DFT results

compound, space group, case, functional, result
NbRh, P4/mmm, (110) surface, DFT-PBE, work function 4.34 eV
BrCdCl, Pna21, -, r2SCAN+rVV10, formation energy -1.20 eV per atom
PrGaSi, I41md, (112) surface, DFT (r2SCAN), surface energy γ 0.98 J m-2
"GaSb, doped with 10^19.35 cm⁻³ Zn, grown at 400 °C with anion share 0.5 and 10^−4 bar of hydrogen, annealed at 350 °C", -, -, r2SCAN, log₁₀(p/cm⁻³) 19.35; log10 of the solid solubility limit in atoms/cm³ 20.52; dopant supersaturation -0.524 eV
AlRb3S3, C2/m, -, DFT (r2SCAN), magnetic moment 0.00 Bohr magnetons per atom
H3KLi2O3, P21/m, -, r2SCAN+rVV10, density ρ 2.09 g/cm^3; energy above the lowest-energy combination of other phases -30 meV per atom; cohesive energy 3.82 eV per atom
B4LaRh4, P42/n, -, DFT (r2SCAN), density ρ 8.56 g/cm^3; energy above the lowest-energy combination of other phases 19 meV per atom; cohesive energy 6.26 eV per atom; DOS at the Fermi level 0.28 per eV per atom
GeO6SbSc, P321, -, DFT (r2SCAN), magnetic moment 0.00 Bohr magnetons per atom
BiF7Hf, P42nm, -, DFT (r2SCAN), density ρ 5.84 g/cm^3; energy above the lowest-energy combination of other phases 36 meV per atom; cohesive energy 5.03 eV per atom
(111) Cr2HgO7 surface, C2, spin polarization neglected, r2SCAN+rVV10, surface energy γ 0.34 J m-2
"Si: the Si(001) surface with 1 Br, 1 Cl, 1 Si and 1 H added, structure 9ee20c", -, -, PBEsol, total energy change from the initial state -0.15 eV
H6Mg2Ru, Fm-3m, -, DFT (r2SCAN), cell volume per atom 8.0 Å³/atom